Simulation summary

1. WRhPtPd (P4mm): HSE calculated band gap 0.00 eV
2. Fe2Pt7 (P-31m): MACE-MPA-0 (machine-learned potential) formation energy -0.15 eV/atom
3. thortveitite-type Sc2Ge2O7 (C2/m): GGA-PBEsol volume 12.4 Å³/atom
4. HfPtSe₂Te₂ (P3̄m1): v2-sregTM density of states within about 0.2 eV of the Fermi level 0.188 states/eV per atom
5. Sn₂NiF₆ (P3̄), spins ferromagnetic: B3LYP calculated band gap 4.53 eV
6. Zr₄GeC₂Se (P6̄m2): HSE formation energy -1.17 eV/atom
7. Mo₃Se₄Te₂ (P3m1), at 4 GPa: TASK calculated band gap 0.64 eV
8. LiZn₂ScO₄ (I4̄2m): MACE-MPA-0 (machine-learned potential) volume 12.4 Å³/atom